Formula; Space group; Functional; Energy of formation [eV/atom]
Dy2Ga5Ge7; P1; r2SCAN; -0.24
WB2PS3; P-3m1; r²SCAN+rVV10; -0.63